DFT results

Task: estimate the DD-RSH-CAM result for double perovskite strontium aluminum tantalate (space group Fm3̄m).
Answer: median of the optical transition energies 12.58 eV

Task: estimate the HSEsol result for a sheet of GaB3N2P2 (+2% uniaxial strain in its plane, at right angles to a shortest lattice vector).
Answer: calculated E_g^dir 3.054 eV